BEEF-vdW run on tetragonal Fe1 Mn2 Pd1 Ti4 (I-4m2, No. 119) finished: N(E) within ~0.4 eV of E_F = 0.597 states/eV per atom
hybrid DFT (HSE06) run on tetragonal In3 Mg1 Sr1 (I-4m2, No. 119), Ag_In (5-fold site), 1 out of 15 finished: N(E) within ~0.4 eV of E_F = 0.264 states/eV per atom
OFR2 run on monoclinic B4 Cr1 Mo3 (Cm, No. 8) finished: N(E) within ~0.4 eV of E_F = 0.515 states/eV per atom
HISS run on tetragonal Mo1 Pd1 Ta2 (P4/mmm, No. 123), W_Mo, 1 out of 8 finished: N(E) within ~0.4 eV of E_F = 0.618 states/eV per atom
DFT (r2SCAN) run on tetragonal Pd1 Zn2 Zr2 (P4/mbm, No. 127), neutral Zr_Zn, simulation box of 30 atoms finished: N(E) within ~0.4 eV of E_F = 0.649 states/eV per atom
r²SCAN+SOC run on cubic Au1 Pt3 (Pm-3m, No. 221) finished: N(E) within ~0.4 eV of E_F = 0.975 states/eV per atom
hybrid DFT (HSE06) run on hexagonal Ca3 N1 (P63/mcm, No. 193), neutral H_i, simulation box of 24 atoms finished: N(E) within ~0.4 eV of E_F = 0.362 states/eV per atom
r²SCAN+rVV10 run on monoclinic Pt3 S1 Se2 Te3 (Cm, No. 8), neutral V_Se (site 2 of 2), simulation box of 27 atoms finished: N(E) within ~0.4 eV of E_F = 0.315 states/eV per atom
DFT (r2SCAN) run on trigonal ordered W1.5Mo0.5SiC3 (P3m1, No. 156), neutral V_C (site 6 of 6), simulation box of 48 atoms finished: N(E) within ~0.4 eV of E_F = 0.424 states/eV per atom
HSEsol run on tetragonal ordered MoGe0.75Si1.25 (P4mm, No. 99), neutral Mo_Ge (site 3 of 3), simulation box of 48 atoms finished: N(E) within ~0.4 eV of E_F = 0.175 states/eV per atom
mTASK run on ZrCoCu4 (F-43m), neutral Co vacancy, 24-atom cell finished: N(E) within ~0.4 eV of E_F = 0.475 states/eV per atom, spin polarisation near the Fermi level = -17.77 %, max. atomic spin moment m_s = 2.020 μ_B
N12 run on trigonal Co7 Ni1 Ru4 (P3m1, No. 156) finished: N(E) within ~0.4 eV of E_F = 1.280 states/eV per atom, spin polarisation near the Fermi level = -21.95 %, max. atomic spin moment m_s = 1.641 μ_B